Q: What does DFT (PBE) give for InAlB2As4 (R3m) (remark: doubtful: the result may have an error that comes from the set-up or the analysis)?
A: The average As-site bond length (first coordination sphere) is 2.297 Å.

Q: What does DFT (PBEsol) give for Al2B2N3As (Cm)?
A: The average As-site bond length (first coordination sphere) is 2.049 Å.

Task: estimate the DFT (r2SCAN) result for Sn4SiGeAs8 (Pm).
Answer: average As-site bond length (first coordination sphere) 2.557 Å